First-principles data

33R-CSi
functional: r²SCAN
remark: signs depend on the cell's orientation
Pockels coefficient r<sub>51</sub>: 0.29 pm/V
Pockels coefficient r<sub>13</sub>: 0.29 pm/V
Pockels coefficient r<sub>33</sub>: -0.24 pm/V
Pockels coefficient r<sub>22</sub>: -0.04 pm/V

tetragonal AuGa<sub>3</sub>Ru<sub>2</sub> (P4/mmm)
functional: r²SCAN
V<sub>zz</sub>(Au): -20.8 ×10²¹ V/m²
Au-site field-gradient asymmetry parameter: 0.00
magnitude of e²qQ/h at the Au site: 276 MHz
highest-frequency Au NQR line: 138 MHz

La4PdAg (P4/mcc)
functional: r²SCAN
V<sub>zz</sub>(La): -10.8 ×10²¹ V/m²
La-site field-gradient asymmetry parameter: 0.74
magnitude of e²qQ/h at the La site: 53.7 MHz
highest-frequency La NQR line: 10.8 MHz
V<sub>zz</sub>(Pd): -2.75 ×10²¹ V/m²
Pd-site field-gradient asymmetry parameter: 0.00

BaV(PO4)2 (C2/m)
functional: r2SCAN+U
root mean square displacement (RMSD) of Ba along the crystallographic a axis at 298 K: 0.107 angstrom
b-axis RMS displacement of Ba at 298 K: 0.113 angstrom
u<sub>rms</sub>,∥c(Ba, 298 K): 0.081 angstrom
root mean square displacement (RMSD) of V along the crystallographic a axis at 298 K: 0.069 angstrom
b-axis RMS displacement of V at 298 K: 0.063 angstrom
u<sub>rms</sub>,∥c(V, 298 K): 0.074 angstrom

CrRuPt2 (P4/mmm)
functional: r²SCAN
V<sub>zz</sub>(Ru): -1.46 ×10²¹ V/m²

Ta2O5 (Cm), interstitial O, in the growth that favours it most
functional: r2SCAN with HSE06 band edges
remark: further charges may be stable
defect formation energy at mid-gap: 0.37 eV

tetragonal Al<sub>4</sub>AuCa<sub>2</sub>Pt<sub>3</sub> (P-4m2), gold-197 Mössbauer spectra
functional: r²SCAN
gold quadrupole splitting Δ: 1.64 mm/s
V<sub>zz</sub>(Au): 15.5 ×10²¹ V/m²
Au-site field-gradient asymmetry parameter: 0.00

monoclinic CoNi (C2/m)
functional: r2SCAN + SOC
magneto-crystalline anisotropy energy density K<sub>MCA</sub>: 1.12 MJ/m³
magnetocrystalline anisotropy (MCA): 0.074 meV per magnetic atom
anisotropy field: 2.0 T
dimensionless magnetic hardness (κ): 0.83
theoretical maximum energy product: 402 kJ/m³
experimental value: Co0.5Ni0.5 (alloy, Fm-3m): magnetic anisotropy constant -0.0108 MJ/m³ (293 K, K1; composition in %)

orthorhombic Ge<sub>8</sub>IrSc<sub>4</sub> (Pmm2), iridium-193 Mössbauer spectra
functional: r²SCAN
iridium quadrupole splitting Δ: 0.30 mm/s
V<sub>zz</sub>(Ir): 1.93 ×10²¹ V/m²
Ir-site field-gradient asymmetry parameter: 0.19

HfZr2Se6 (P-3m1), electrons
functional: r2SCAN + SOC
remark: The undoped crystal's own electrons and holes change the coefficient by 10 μV/K or more up to 10¹⁹ per cm³ at 600 K and up to 10¹⁹ at 900 K, and the second set's often at heavier doping and lower temperature too. Those values hang on the gap, and on giving electrons and holes the same relaxation time. r2SCAN usually makes a gap too narrow. HSE06 gives these bands a gap of 0.82 eV
(PF/τ)_max (300 K): 16 ×10¹⁰ W/(m K² s)
(PF/τ)_max (600 K): 48 ×10¹⁰ W/(m K² s)
(PF/τ)_max (900 K): 85 ×10¹⁰ W/(m K² s)

orthorhombic AuCdRbS<sub>2</sub> (Pcca), electrons as charge carriers
functional: r2SCAN + SOC
Seebeck coefficient α for a doping density of 1e+21/cm³ at 300 K: -28 uV/K

monoclinic Cu<sub>2</sub>S<sub>2</sub>Se<sub>2</sub>SiZn (C2)
functional: GW (G0W0@r2SCAN)
calculated E<sub>g</sub>^dir: 2.12 eV
bandgap calculated with spin–orbit coupling (SOC): 2.10 eV
calculated spin-orbit-corrected direct band-gap energy: 2.10 eV

ZnTa2O6 (P42/mnm), W on Ta's site, in the growth that favours it most
functional: r2SCAN with HSE06 band edges
E<sub>f</sub>(q = +1, E<sub>F</sub> = E<sub>VBM</sub>): -2.75 eV
E<sub>f</sub>(q = 0, E<sub>F</sub> = E<sub>VBM</sub>): 0.62 eV
E<sub>f</sub>(q = -1, E<sub>F</sub> = E<sub>VBM</sub>): 4.23 eV
E<sub>f</sub>(q = -2, E<sub>F</sub> = E<sub>VBM</sub>): 8.15 eV
E<sub>f</sub>(q = -3, E<sub>F</sub> = E<sub>VBM</sub>): 12.45 eV

orthorhombic ordered Ga<sub>0.2</sub>Al<sub>0.8</sub>Sb (Imm2), substitutional Mn on the Ga site, in the growth that favours it most
functional: r2SCAN+rVV10 with HSE06 band edges
remark: further charges may be stable
E<sub>f</sub>(q = 0, E<sub>F</sub> = E<sub>VBM</sub>): 1.13 eV

trigonal AuPdPt (P3m1)
functional: r²SCAN
V<sub>zz</sub>(Au): -0.63 ×10²¹ V/m²
Au-site field-gradient asymmetry parameter: 0.00
magnitude of e²qQ/h at the Au site: 8.27 MHz
highest-frequency Au NQR line: 4.14 MHz

monoclinic AuCa<sub>4</sub>Rh (C2/c)
functional: r²SCAN
V<sub>zz</sub>(Au): 10.4 ×10²¹ V/m²
Au-site field-gradient asymmetry parameter: 0.35
magnitude of e²qQ/h at the Au site: 137 MHz
highest-frequency Au NQR line: 70.0 MHz

orthorhombic AuScTe<sub>2</sub> (Amm2)
functional: r2SCAN+rVV10
V<sub>zz</sub>(Au): 3.02 ×10²¹ V/m²
Au-site field-gradient asymmetry parameter: 0.84
magnitude of e²qQ/h at the Au site: 40.0 MHz
highest-frequency Au NQR line: 22.2 MHz

GaAs(111)B/AlP(111)A heterostructure, lattice match 3
functional: HSE
remark: not checked against measurements
conduction band step from AlP to GaAs: 0.19 eV

SrZnF5 (C2/c)
functional: r2SCAN shifted to the HSE06 gap
direct contribution to the absorption coefficient at 589 nm: 12 per μm

tetragonal InIrO<sub>4</sub> (I4<sub>1</sub>md), iridium-193 Mössbauer spectra
functional: r²SCAN
iridium quadrupole splitting Δ: 5.27 mm/s
V<sub>zz</sub>(Ir): 33.9 ×10²¹ V/m²
Ir-site field-gradient asymmetry parameter: 0.24

orthorhombic Ge<sub>2</sub>IrPd (Pmc2<sub>1</sub>)
functional: r²SCAN
V<sub>zz</sub>(Ir): 11.1 ×10²¹ V/m²
Ir-site field-gradient asymmetry parameter: 0.54
magnitude of e²qQ/h at the Ir site: 220 MHz
highest-frequency Ir NQR line: 115 MHz

tetragonal FeIr<sub>2</sub>Rh<sub>5</sub> (I4/mmm)
functional: r²SCAN
V<sub>zz</sub>(Ir): 1.41 ×10²¹ V/m²
Ir-site field-gradient asymmetry parameter: 0.00
magnitude of e²qQ/h at the Ir site: 27.8 MHz
highest-frequency Ir NQR line: 13.9 MHz

orthorhombic B<sub>4</sub>WY (Pbam), hole transport
functional: r2SCAN + SOC
remark: The undoped crystal's own electrons and holes change the coefficient by 10 μV/K or more up to 10¹⁸ per cm³ at 300 K, up to 10¹⁹ at 600 K and up to 10²⁰ at 900 K, and the second set's often at heavier doping and lower temperature too. Those values, of which some even have their sign reversed, hang on the gap, and on giving electrons and holes the same relaxation time. r2SCAN usually makes a gap too narrow. HSE06 gives these bands a gap of 0.44 eV
Seebeck coefficient α for a doping density of 1e+18/cm³ at 600 K: -1 uV/K

NbSbO4 (Pna21), Sn on Sb's site, in the growth that favours it most
functional: r2SCAN with HSE06 band edges
remark: further charges may be stable
E<sub>f</sub>(q = +1, E<sub>F</sub> = E<sub>VBM</sub>): -0.29 eV